Computed values

Task: estimate the r²SCAN result for Ga substituting for Zn (site 1 of 4) in IrCoZn6 (space group Pmm2) (1 in 24).
Answer: a-axis lattice constant 4.220 Å, b 5.216 Å, unit-cell edge length c 4.773 Å, average distance from the impurity site to the 12 nearest atoms 2.672 Å and relative change in mean atomic volume 0.329 %

Q: What does PET-MAD-S 1.6 (machine-learned potential) give for neutral Nᵢ in TaMo (space group P4mm, No. 99) (supercell of 24 atoms, under tantalum-rich conditions)?
A: The ΔE_f is -2.14 eV.

Task: estimate the r²SCAN result for P substituting for O in Ca4IrO6 (space group R-3c) (4.17% P).
Answer: a-axis lattice constant 9.211 Å, unit-cell edge length c 11.43 Å, mean nearest-neighbor distance d_NN of the dopant site 1.682 Å and relative change in mean atomic volume 2.139 %

Q: What does SOGGA11 give for Co_Ge in post-perovskite MgGeO₃ (1 of 6 replaced)?
A: The total spin magnetic moment of the cell is 1 μB and the largest single-site spin moment (m_max) is 0.671 μB.

Q: What does r2SCAN+rVV10+SOC give for a two-dimensional structure of TiBr₂ (space group C2/m, No. 12) (N = 4 layers)?
A: The theoretical band gap E_g is 0.23 eV.

Q: What does HSE06 give for Ta₃NbV (space group C2/m, No. 12)?
A: The D(E) averaged from about 0.2 eV below to about 0.2 eV above E_F is 1.144 states/eV per atom.

Q: What does HSE06 give for a neutral O interstitial in EuFe4Al8 (space group I4/mmm) (26-atom cell, from the pure elements) (remark: doubtful: it includes the strain energy of another functional's geometry)?
A: The ΔE_f is -1.68 eV.

Q: What does r²SCAN give for C substituting for P (next to 4 Ga) in Ga3AlP2As2 (space group Pm) (1 in 8)?
A: The theoretical largest eigenvalue gap in the neighborhood of the Fermi level is 1.575 eV and the theoretical energy of the lowest unoccupied state relative to the highest occupied state is 0.000 eV.

Q: What does r2SCAN+rVV10 give for neutral Nᵢ in FeSb₄ (space group C222₁, No. 20) (30 atoms per supercell)?
A: The total spin magnetic moment of the cell is 1 μB and the largest single-site spin moment (m_max) is 1.444 μB.

Task: estimate the HSE06 result for a neutral W vacancy in WGa4 (space group Im-3m) (40-atom cell, W-rich) (remark: doubtful: it includes the strain energy of another functional's geometry).
Answer: ΔE_f 4.84 eV

Task: estimate the r2SCAN0 result for neutral Mgᵢ in ordered Mg₀.₂₅Zn₀.₇₅Se₀.₇₅Te₀.₂₅ (space group P3m1, No. 156) (32 atoms per supercell).
Answer: theoretical largest eigenvalue gap in the neighborhood of the Fermi level 1.784 eV and theoretical energy of the lowest unoccupied state relative to the highest occupied state 1.784 eV

Q: What does PBEsol give for neutral Krᵢ in CsScHgF₆ (space group P312, No. 149) (pure-element reservoirs, 27-atom supercell)?
A: The ΔE_f is 0.83 eV.

Q: What does r2SCAN+rVV10 give for Co_Cr (12-fold site) in Cr (space group Pm3̄n, No. 223) (1 of 32 replaced)?
A: The D(E) averaged from about 0.4 eV below to about 0.4 eV above E_F is 0.783 states/eV per atom.

Q: What does r²SCAN give for Fe₂Pt₃ (space group Fdd2, No. 43)?
A: The D(E) averaged from about 0.2 eV below to about 0.2 eV above E_F is 0.634 states/eV per atom, the degree of spin polarisation around E_F is -49.41 % and the largest single-site spin moment (m_max) is 3.288 μB.

Task: estimate the HISS+SOC result for the (110) face of ordered Rb₀.₂Na₀.₈I (space group C2/m, No. 12) (8.8 Å thin film).
Answer: E_vac − E_CBM 2.08 eV

Q: What does PBEsol give for Zr_V in V₂CrB₆ (space group P6/mmm, No. 191) (1 of 12 replaced)?
A: The D(E) averaged from about 0.4 eV below to about 0.4 eV above E_F is 0.443 states/eV per atom, the degree of spin polarisation around E_F is 9.54 % and the largest single-site spin moment (m_max) is 1.080 μB.